## SrTlInGa2 (space group I-4m2)
r2SCAN results
volume: 25.5 A^3/atom